Simulation summary

Al3InO6 (space group R3); LDA; orientationally averaged effective hole mass (harmonic average): 2.158 m₀
GeO6Si2 (space group C222), under uniaxial strain of +0.5% in the [100] direction; PBE (remark: doubtful); orientationally averaged effective hole mass (harmonic average): 2.801 m₀
AlAs2Ga2P (space group Pm); r2SCAN; orientationally averaged effective hole mass (harmonic average): 0.206 m₀
PbMg2SSe2 (space group P-3m1); r2SCAN; orientationally averaged effective hole mass (harmonic average): 0.388 m₀